* calcium ruthenium bismuth oxide (Ca2RuBiO6) (C2/m): r2SCAN net magnetic moment μ 0.30 μB per atom
* ordered Ba0.5Sr0.5RuO3 (P6_3/mmc), pressure: 6 GPa: AM05 electronic DOS in a window of about ±0.4 eV centered on the Fermi energy 0.584 states/eV per atom
* rubidium silver mercury telluride (RbAgHgTe2) (I-4m2): PBEsol (remark: without LO-TO splitting) ω_max(Γ) 119 1/cm
* Mn-Co-Sn compound Mn3Co4Sn (P4/mmm): r2SCAN electronic DOS in a window of about ±0.2 eV centered on the Fermi energy 0.777 states/eV per atom, largest atomic spin magnetic moment 3.295 Bohr magnetons
* Nb3Al (P4/mmm): HSE06 (remark: doubtful) mean Fermi velocity ⟨vF⟩ 4.591 10⁵ m/s
* Cu5Ge (R32): optB88-vdW formation enthalpy 0.03 eV/atom
* Ba-Ca-Sn compound BaCa2Sn (Cmcm), (001) plane strained biaxially by +0.8%: AM05 V/N 38.8 Å³ per atom
* Ba-Pt-Cu compound Ba2PtCu (Amm2): PBEsol V/N 29.1 Å³ per atom
* BiTeSe3 (P21/m), at 6 GPa: r2SCAN optical reflectivity at a wavelength of 589 nm 52.55 %, optical constant n at 589 nm 4.614, optical extinction coefficient at a wavelength of 589 nm 2.717, optical constant n at 193 nm 0.910, optical extinction coefficient at a wavelength of 193 nm 1.679
* sulphur dioxide (Aea2): PBEsol+D3(BJ) calculated minimum direct band gap 3.479 eV
* C16H4Br4N4 (P-1), (100) plane strained biaxially by +3.6%: HSEsol conduction-band effective mass 3.31 m_0
* V4AlSn (I422): r²SCAN+SOC electronic DOS in a window of about ±0.2 eV centered on the Fermi energy 0.872 states/eV per atom
* VNi7 (Fm-3m): HSE06 calculated band gap Eg 0.00 eV
* strontium copper selenide (SrCuSe2) (Cmcm): MACE-MPA-0 (machine-learned potential) formation enthalpy -1.03 eV/atom
* ZrSn2S6 (P-31m), P-31m order with 33% unlike pairs: HSE06+D3 calculated band gap Eg 1.51 eV
* Cr-Co compound Cr3Co4 (I4/mmm): PET-OMat-S (machine-learned potential) (remark: doubtful: it relaxed to a cell whose proportions differ from the given one's by over 8%; without LO-TO splitting) ω_max(Γ) 249 1/cm